Calculated properties

Ge substituting for Sb in Ca3InNSb2 (space group Immm) (1 in 10) was studied in DFT (LDA), where its DOS near EF (about ±0.4 eV) equals 0.288 states/eV per atom.
Within rVV10, a neutral Hf interstitial (Hf_i) in HfPt3S2Se6 (space group Cm) (24-atom cell) (remark: doubtful: it relaxed to a cell whose proportions differ from the given one's by over 8%) is found to have a DOS near EF (about ±0.4 eV) of 0.321 states/eV per atom.
Within r2SCAN+D3(BJ), a (100)-oriented surface of CaMgPt2Al (space group I-4m2) (12.3 Å film) is found to have a DOS near EF (about ±0.2 eV) of 0.371 states/eV per atom.
As substituting for N in Ti3InN (space group Cmmm) (1 in 6) was studied in r2SCAN+SOC (remark: doubtful: it includes the strain energy of another functional's geometry), where its substitutional energy equals 3.96 eV.
BaSrAgCuO4 (space group Pmmm) was studied in DFT (LDA), where its formation energy from the elements equals -2.02 eV atom⁻¹.
A (110)-oriented surface of ordered AgCl0.5Br0.5 (space group I-42d) (6.4 Å film) was studied in DFT-r2SCAN, where its E_vac − E_VBM equals 6.60 eV.
PuNiC2 (space group Amm2) was studied in DFT-PBEsol, where its DOS near EF (about ±0.2 eV) equals 1.596 states/eV per atom, its average band velocity magnitude at EF equals 0.900 10⁵ m/s, its spin polarisation near the Fermi level equals 80.83 % and its largest atomic spin magnetic moment equals 4.492 μB.
S substituting for Te (site 6 of 6) in Be2HgZn3Te6 (space group Cm) (1 in 18) was studied in DD-RSH-CAM, where its theoretical widest gap in the density of states around EF equals 2.044 eV and its theoretical energy separation between the highest filled and lowest empty states equals 2.044 eV.
Sr2In3 (space group Fdd2) was studied in r2SCAN+SOC, where its DOS near EF (about ±0.4 eV) equals 0.497 states/eV per atom.
Pd4Te3SeI8 (space group Cm) was studied in HSE06+D3(BJ), where its theoretical band-gap energy equals 0.27 eV.
The (101) surface of Ag2TeI4 (space group I4/m) (11.0 Å film) was studied in DFT-r2SCAN, where its EA equals 3.99 eV.
Within DFT-HSE06, GaSeTe (space group P1) is found to have an a-axis lattice constant of 4.011 Å, a unit-cell edge length b of 6.090 Å, a c of 7.296 Å, a density of 5.374 g/cm^3, an average nearest-neighbor distance ⟨dNN⟩ of 2.478 Å and a Ga–neighbour distance averaged over the 4 closest atoms of 2.579 Å.
Mg6BiSbN (space group F-43m) was studied in DFT-r2SCAN, where its formation energy from the elements equals -0.42 eV atom⁻¹.
ordered AgAl0.75Ga0.25Te2 (space group Cm) was studied in DFT-r2SCAN, where its average volume per atom equals 31.0 Å³/atom.
A neutral missing Ni atom (V_Ni) (next to 4 Cu and 8 Ni) in Ni3Cu4 (space group I4/mmm) (35-atom cell, Cu-rich) was studied in DFT-PBEsol, where its formation energy equals 1.59 eV.
Within r2SCAN+D4, a neutral missing N atom (V_N) (site 3 of 8) in ordered In0.75Ga0.125Al0.125N (space group Cm) (32-atom cell, from the pure elements) is found to have a formation energy of 3.31 eV.